We ran DFT (r2SCAN) on Pd6Pt2Sb in Immm and found that its electrons per atom (filled shells, Pd 4d) is 9.3, its band centre from the Fermi level (filled shells, Pd 4d) is -2.66 eV, its electrons per atom (filled shells, Pt 5d) is 9.0, its band centre from the Fermi level (filled shells, Pt 5d) is -2.96 eV, its electrons per atom (filled shells, Sb 5s) is 1.5 and its band centre from the Fermi level (filled shells, Sb 5s) is -10.27 eV.
When Y2MgRh5Ge2 in P4/mbm, tetragonal is calculated with DFT (r2SCAN), the field gradient Vzz (Y) is 4.84 ×10²¹ V/m², the field gradient's asymmetry (Y) is 0.95, the field gradient Vzz (Mg) is -0.05 ×10²¹ V/m², the field gradient's asymmetry (Mg) is 0.00, the quadrupole coupling size (Mg) is 0.231 MHz and the highest NQR line (Mg) is 0.069 MHz.
We ran r2SCAN+rVV10 on C13H12O5 in P21, monoclinic and found that its calculated band gap is 3.85 eV.
When CsHSi2O5 in Pnma, orthorhombic is calculated with DFT (r2SCAN), the electrons per atom (filled shells, O 2p) is 5.2 and the band centre from the valence band top (filled shells, O 2p) is -2.58 eV.
We ran DFT (r2SCAN) on Na4Cr2O8·3H2O in Fdd2, orthorhombic and found that its bulk over shear modulus is 1.94, its longitudinal sound speed is 4.86 km/s, its transverse sound speed is 2.69 km/s, its mean sound speed is 3.00 km/s, its Debye temperature is 402 K and its minimum lattice thermal conductivity is 1.2 W/(m K).
When Ti3Cu4Si2 in P-62m, hexagonal is calculated with DFT (r2SCAN), the absorption of a small sphere in water (400 to 700 nm) is 15 μm²/μm³ and the absorption of a small sphere in water (700 to 1350 nm) is 4.0 μm²/μm³.
We ran hybrid DFT (HSE06) on SrOsF6 in P-1, triclinic and found that its calculated least direct gap is 2.43 eV.
We ran DFT (r2SCAN) on BaMg2Zn6 in Immm and found that its volume is 21.4 Å³ per atom.
When RhPd8Ag2 in C2/m, monoclinic is calculated with DFT (r2SCAN), the field gradient Vzz (Rh) is 1.37 ×10²¹ V/m², the field gradient's asymmetry (Rh) is 0.74, the field gradient Vzz (Ag) is -0.68 ×10²¹ V/m² and the field gradient's asymmetry (Ag) is 0.62.
When C7H14ClN10NdO6 in P-1, triclinic is calculated with r2SCAN+rVV10, the mean electron effective mass is 15.00 electron masses.
When Fr3Au4 in Cmcm, orthorhombic is calculated with DFT (r2SCAN), the mean Bader basin volume (Fr) is 40.5 Å³ and the mean Bader basin volume (Au) is 31.2 Å³.
We ran DFT (r2SCAN) on Ca5Pd2Pt in I4/mcm and found that its interband ε2 (3 eV) is 6.3 and its interband ε2 (5 eV) is 4.1.